Calculated properties

crystal & symmetry & method & remark & result \\
\hline
half-Heusler NiZrGe & F$\bar{4}$3m & MACE-MPA-0+D3(BJ) (machine-learned potential) & - & VRH shear modulus G 76.62 GPa; isotropic Young's modulus in the Voigt–Reuss–Hill (VRH) scheme 198.7 GPa; elastic modulus C$_{11}$ 257.6 GPa; elastic modulus C$_{12}$ 115.5 GPa; elastic modulus C$_{44}$ 80.58 GPa; Poisson's ratio ν$_{H}$ in the Hill approximation 0.297 \\
Zn$_{3}$MgS$_{2}$Te$_{2}$ & Pm & r2SCAN & - & VRH shear modulus G 24.05 GPa; isotropic Young's modulus in the Voigt–Reuss–Hill (VRH) scheme 63.02 GPa; Poisson's ratio ν$_{H}$ in the Hill approximation 0.310; longitudinal acoustic velocity (polycrystalline average) 4.381 km/s; transverse sound velocity v$_{t}$ of the polycrystalline aggregate 2.298 km/s; Debye temperature Θ$_{D}$ from the average sound velocity 263.1 K \\
Ga$_{6}$Nb$_{4}$TiHf & C2/m & MACE-MPA-0 (machine-learned potential) & - & VRH shear modulus G 54.01 GPa; isotropic Young's modulus in the Voigt–Reuss–Hill (VRH) scheme 144.4 GPa; maximum phonon frequency at Γ (simulation cell) 237.4 cm⁻¹; E$_{mix}$ (ref. TiNb$_{2}$Ga$_{3}$ and HfNb$_{2}$Ga$_{3}$, both Cmmm) 5.530 meV/atom; Poisson's ratio ν$_{H}$ in the Hill approximation 0.336; longitudinal acoustic velocity (polycrystalline average) 5.103 km/s \\
Zn$_{2}$HgSTeSe & Cm & MACE-MPA-0 (machine-learned potential) & - & VRH shear modulus G 15.71 GPa; isotropic Young's modulus in the Voigt–Reuss–Hill (VRH) scheme 41.92 GPa; maximum phonon frequency at Γ (simulation cell) 272.2 cm⁻¹; E$_{mix}$ (ref. HgZn$_{2}$SSe$_{2}$ and HgZn$_{2}$STe$_{2}$, both P3m1) 5.191 meV/atom; Poisson's ratio ν$_{H}$ in the Hill approximation 0.334; longitudinal acoustic velocity (polycrystalline average) 3.258 km/s \\
ZrSn2S6 & P-31m & PET-OMAD-S+D3(BJ) (machine-learned potential) & - & VRH shear modulus G 22.81 GPa; isotropic Young's modulus in the Voigt–Reuss–Hill (VRH) scheme 57.30 GPa; elastic modulus C$_{11}$ 113.1 GPa; elastic modulus C$_{12}$ 35.85 GPa; elastic modulus C$_{13}$ 21.44 GPa; elastic modulus C$_{33}$ 34.50 GPa \\
Zn$_{3}$Mg$_{2}$S$_{2}$O$_{3}$ & P1 & HSE06 & - & VRH shear modulus G 36.55 GPa; isotropic Young's modulus in the Voigt–Reuss–Hill (VRH) scheme 97.91 GPa; E$_{mix}$ (ref. Mg$_{2}$Zn$_{3}$O$_{5}$ and Mg$_{2}$Zn$_{3}$S$_{5}$, both C2) 66.34 meV/atom; Poisson's ratio ν$_{H}$ in the Hill approximation 0.340; longitudinal acoustic velocity (polycrystalline average) 6.150 km/s; transverse sound velocity v$_{t}$ of the polycrystalline aggregate 3.032 km/s \\
AlTa$_{4}$B$_{10}$ & P6/mmm & PET-MAD-S 1.6 (machine-learned potential) & - & VRH shear modulus G 140.3 GPa; isotropic Young's modulus in the Voigt–Reuss–Hill (VRH) scheme 348.5 GPa; elastic modulus C$_{11}$ 483.1 GPa; elastic modulus C$_{12}$ 68.22 GPa; elastic modulus C$_{13}$ 135.5 GPa; elastic modulus C$_{33}$ 379.8 GPa \\
SnCd$_{2}$Se$_{4}$ & I$\bar{4}$ & PET-OMAD-S (machine-learned potential) & - & VRH shear modulus G 15.06 GPa; isotropic Young's modulus in the Voigt–Reuss–Hill (VRH) scheme 38.74 GPa; elastic modulus C$_{11}$ 43.50 GPa; elastic modulus C$_{12}$ 29.31 GPa; elastic modulus C$_{13}$ 22.07 GPa; elastic modulus C$_{33}$ 39.78 GPa \\
SrAsP$_{2}$ & P$\bar{1}$ & PET-OMAD-S (machine-learned potential) & - & VRH shear modulus G 25.96 GPa; isotropic Young's modulus in the Voigt–Reuss–Hill (VRH) scheme 65.54 GPa; Poisson's ratio ν$_{H}$ in the Hill approximation 0.262; longitudinal acoustic velocity (polycrystalline average) 4.436 km/s; transverse sound velocity v$_{t}$ of the polycrystalline aggregate 2.518 km/s; Debye temperature Θ$_{D}$ from the average sound velocity 294.1 K \\
IrSr$_{3}$C$_{3}$P$_{2}$N & Pm & PBEsol & - & VRH shear modulus G 17.40 GPa; isotropic Young's modulus in the Voigt–Reuss–Hill (VRH) scheme 44.25 GPa; Poisson's ratio ν$_{H}$ in the Hill approximation 0.272; longitudinal acoustic velocity (polycrystalline average) 3.478 km/s; transverse sound velocity v$_{t}$ of the polycrystalline aggregate 1.947 km/s; Debye temperature Θ$_{D}$ from the average sound velocity 235.7 K \\
Pd2AuCu4 & Cmcm & SevenNet-0 (machine-learned potential) & doubtful: it relaxed to a cell whose proportions differ from the given one's by over 8% & VRH shear modulus G 35.87 GPa; isotropic Young's modulus in the Voigt–Reuss–Hill (VRH) scheme 99.38 GPa; maximum phonon frequency at Γ (simulation cell) 221.0 cm⁻¹; E$_{mix}$ (ref. Au$_{3}$Cu$_{4}$ and Pd$_{3}$Cu$_{4}$, both I4/mmm) -43.83 meV/atom; Poisson's ratio ν$_{H}$ in the Hill approximation 0.385; longitudinal acoustic velocity (polycrystalline average) 4.110 km/s \\
Hg$_{8}$S$_{6}$TeSe & Pm & Stillinger-Weber (force field) & - & VRH shear modulus G 21.85 GPa; isotropic Young's modulus in the Voigt–Reuss–Hill (VRH) scheme 58.68 GPa; maximum phonon frequency at Γ (simulation cell) 346.1 cm⁻¹; E$_{mix}$ (ref. Hg$_{4}$S$_{3}$Se and Hg$_{4}$S$_{3}$Te, both Pmn21) 1.532 meV/atom; Poisson's ratio ν$_{H}$ in the Hill approximation 0.343; longitudinal acoustic velocity (polycrystalline average) 3.408 km/s \\
Sn$_{5}$PbSeS$_{5}$ & P1 & PET-MAD-S 1.6 (machine-learned potential) & - & VRH shear modulus G 15.09 GPa; isotropic Young's modulus in the Voigt–Reuss–Hill (VRH) scheme 38.26 GPa; maximum phonon frequency at Γ (simulation cell) 240.0 cm⁻¹; Poisson's ratio ν$_{H}$ in the Hill approximation 0.268; longitudinal acoustic velocity (polycrystalline average) 2.974 km/s; transverse sound velocity v$_{t}$ of the polycrystalline aggregate 1.675 km/s \\
Cu$_{2}$Ag$_{5}$ & C2/m & EAM (force field) & - & VRH shear modulus G 31.78 GPa; isotropic Young's modulus in the Voigt–Reuss–Hill (VRH) scheme 87.34 GPa; Poisson's ratio ν$_{H}$ in the Hill approximation 0.374; longitudinal acoustic velocity (polycrystalline average) 3.954 km/s; transverse sound velocity v$_{t}$ of the polycrystalline aggregate 1.772 km/s; Debye temperature Θ$_{D}$ from the average sound velocity 238.1 K \\
Mn4Ga4AlIn3 & Imm2 & MACE-MPA-0 (machine-learned potential) & not the ground state & VRH shear modulus G 46.24 GPa; isotropic Young's modulus in the Voigt–Reuss–Hill (VRH) scheme 114.0 GPa; maximum phonon frequency at Γ (simulation cell) 263.5 cm⁻¹; E$_{mix}$ (ref. MnGaAl and MnGaIn, both Amm2) 4.740 meV/atom; Poisson's ratio ν$_{H}$ in the Hill approximation 0.233; longitudinal acoustic velocity (polycrystalline average) 4.492 km/s \\
Cs2Ni3S4 & Fmmm & SevenNet-0+D3(BJ) (machine-learned potential) & - & VRH shear modulus G 7.50 GPa; isotropic Young's modulus in the Voigt–Reuss–Hill (VRH) scheme 20.50 GPa; Poisson's ratio ν$_{H}$ in the Hill approximation 0.366; longitudinal acoustic velocity (polycrystalline average) 2.799 km/s; transverse sound velocity v$_{t}$ of the polycrystalline aggregate 1.285 km/s; Debye temperature Θ$_{D}$ from the average sound velocity 151.3 K \\
Ca$_{6}$LiNa$_{2}$N$_{3}$Se$_{3}$ & C2/m & PET-OMAD-S (machine-learned potential) & - & VRH shear modulus G 30.50 GPa; isotropic Young's modulus in the Voigt–Reuss–Hill (VRH) scheme 77.43 GPa; maximum phonon frequency at Γ (simulation cell) 608.4 cm⁻¹; E$_{mix}$ (ref. LiCa$_{2}$NSe and NaCa$_{2}$NSe, both P4/mmm) -1.345 meV/atom; Poisson's ratio ν$_{H}$ in the Hill approximation 0.269; longitudinal acoustic velocity (polycrystalline average) 5.433 km/s \\
BiInS & C2/m & PET-OMat-S+D3(BJ) (machine-learned potential) & - & VRH shear modulus G 10.34 GPa; isotropic Young's modulus in the Voigt–Reuss–Hill (VRH) scheme 26.18 GPa; Poisson's ratio ν$_{H}$ in the Hill approximation 0.266 \\
Zn$_{2}$IrMg$_{2}$ & C2/c & PET-OMAD-S (machine-learned potential) & - & VRH shear modulus G 44.27 GPa; isotropic Young's modulus in the Voigt–Reuss–Hill (VRH) scheme 114.3 GPa; Poisson's ratio ν$_{H}$ in the Hill approximation 0.290; longitudinal acoustic velocity (polycrystalline average) 4.315 km/s; transverse sound velocity v$_{t}$ of the polycrystalline aggregate 2.345 km/s; Debye temperature Θ$_{D}$ from the average sound velocity 313.6 K \\
Mo$_{2}$TiSi$_{5}$Ge & C2 & PET-OMat-S (machine-learned potential) & - & VRH shear modulus G 129.0 GPa; isotropic Young's modulus in the Voigt–Reuss–Hill (VRH) scheme 311.7 GPa; maximum phonon frequency at Γ (simulation cell) 403.9 cm⁻¹; E$_{mix}$ (ref. TiMo$_{2}$Ge$_{6}$ and TiMo$_{2}$Si$_{6}$, both C222) 13.20 meV/atom; Poisson's ratio ν$_{H}$ in the Hill approximation 0.208; longitudinal acoustic velocity (polycrystalline average) 7.649 km/s \\
Ti2TaNb3 & P-1 & PET-OMat-S (machine-learned potential) & - & VRH shear modulus G 28.05 GPa; isotropic Young's modulus in the Voigt–Reuss–Hill (VRH) scheme 78.97 GPa; Poisson's ratio ν$_{H}$ in the Hill approximation 0.408; longitudinal acoustic velocity (polycrystalline average) 4.582 km/s; transverse sound velocity v$_{t}$ of the polycrystalline aggregate 1.807 km/s; Debye temperature Θ$_{D}$ from the average sound velocity 233.1 K \\
trigonal Rb2KTa3O9 & P3m1, trigonal & MACE-MPA-0 (machine-learned potential) & - & VRH shear modulus G 41.91 GPa; isotropic Young's modulus in the Voigt–Reuss–Hill (VRH) scheme 110.7 GPa; elastic modulus C$_{11}$ 216.0 GPa; elastic modulus C$_{12}$ 67.93 GPa; elastic modulus C$_{13}$ 34.89 GPa; elastic modulus C$_{33}$ 220.4 GPa \\
Re2STe3 & P-1 & PET-OMAD-S+D3(BJ) (machine-learned potential) & - & VRH shear modulus G 41.00 GPa; isotropic Young's modulus in the Voigt–Reuss–Hill (VRH) scheme 102.8 GPa; Poisson's ratio ν$_{H}$ in the Hill approximation 0.254 \\
Fe2Co3Ge & P-3m1 & PET-OMat-S (machine-learned potential) & - & VRH shear modulus G 72.35 GPa; isotropic Young's modulus in the Voigt–Reuss–Hill (VRH) scheme 189.9 GPa; elastic modulus C$_{11}$ 293.4 GPa; elastic modulus C$_{12}$ 115.5 GPa; elastic modulus C$_{13}$ 97.97 GPa; elastic modulus C$_{33}$ 309.4 GPa \\
NiPtTa$_{4}$ & P4/mcc & PET-OMat-S (machine-learned potential) & - & VRH shear modulus G 86.76 GPa; isotropic Young's modulus in the Voigt–Reuss–Hill (VRH) scheme 229.9 GPa; elastic modulus C$_{11}$ 327.4 GPa; elastic modulus C$_{12}$ 183.4 GPa; elastic modulus C$_{13}$ 131.2 GPa; elastic modulus C$_{33}$ 425.8 GPa \\
Sn$_{2}$Ge$_{3}$S$_{2}$Se$_{3}$ & Cm & MACE-MPA-0 (machine-learned potential) & - & VRH shear modulus G 13.52 GPa; isotropic Young's modulus in the Voigt–Reuss–Hill (VRH) scheme 35.66 GPa; Poisson's ratio ν$_{H}$ in the Hill approximation 0.319; longitudinal acoustic velocity (polycrystalline average) 3.137 km/s; transverse sound velocity v$_{t}$ of the polycrystalline aggregate 1.617 km/s; Debye temperature Θ$_{D}$ from the average sound velocity 186.1 K \\
Zr$_{2}$La$_{2}$O$_{5}$Te$_{2}$ & I4/mmm & SevenNet-0 (machine-learned potential) & - & VRH shear modulus G 32.45 GPa; isotropic Young's modulus in the Voigt–Reuss–Hill (VRH) scheme 84.78 GPa; elastic modulus C$_{11}$ 154.6 GPa; elastic modulus C$_{12}$ 54.29 GPa; elastic modulus C$_{13}$ 51.47 GPa; elastic modulus C$_{33}$ 75.67 GPa \\
Au$_{2}$Ni & I4/mmm & MACE-MPA-0 (machine-learned potential) & - & VRH shear modulus G 34.41 GPa; isotropic Young's modulus in the Voigt–Reuss–Hill (VRH) scheme 95.52 GPa; elastic modulus C$_{11}$ 189.7 GPa; elastic modulus C$_{12}$ 116.6 GPa; elastic modulus C$_{13}$ 131.2 GPa; elastic modulus C$_{33}$ 150.2 GPa \\
PbMgP$_{2}$ & I$\bar{4}$2d & PET-OMat-S+D3(BJ) (machine-learned potential) & - & VRH shear modulus G 19.42 GPa; isotropic Young's modulus in the Voigt–Reuss–Hill (VRH) scheme 51.83 GPa; elastic modulus C$_{11}$ 65.53 GPa; elastic modulus C$_{12}$ 45.10 GPa; elastic modulus C$_{13}$ 44.52 GPa; elastic modulus C$_{33}$ 69.24 GPa \\
SbTeS & P$\bar{1}$ & PET-OMAD-S+D3(BJ) (machine-learned potential) & - & VRH shear modulus G 17.44 GPa; isotropic Young's modulus in the Voigt–Reuss–Hill (VRH) scheme 45.73 GPa; Poisson's ratio ν$_{H}$ in the Hill approximation 0.311; longitudinal acoustic velocity (polycrystalline average) 3.210 km/s; transverse sound velocity v$_{t}$ of the polycrystalline aggregate 1.681 km/s; Debye temperature Θ$_{D}$ from the average sound velocity 190.9 K \\
InLaPo$_{2}$ & Amm2 & PET-MAD-S 1.6 (machine-learned potential) & - & VRH shear modulus G 24.20 GPa; isotropic Young's modulus in the Voigt–Reuss–Hill (VRH) scheme 61.42 GPa; Poisson's ratio ν$_{H}$ in the Hill approximation 0.269; longitudinal acoustic velocity (polycrystalline average) 3.029 km/s; transverse sound velocity v$_{t}$ of the polycrystalline aggregate 1.703 km/s; Debye temperature Θ$_{D}$ from the average sound velocity 175.2 K \\
Sc$_{6}$AsS$_{5}$ & C2/m & PET-MAD-S 1.6 (machine-learned potential) & - & VRH shear modulus G 56.53 GPa; isotropic Young's modulus in the Voigt–Reuss–Hill (VRH) scheme 142.0 GPa; Poisson's ratio ν$_{H}$ in the Hill approximation 0.256; longitudinal acoustic velocity (polycrystalline average) 6.696 km/s; transverse sound velocity v$_{t}$ of the polycrystalline aggregate 3.833 km/s; Debye temperature Θ$_{D}$ from the average sound velocity 482.4 K \\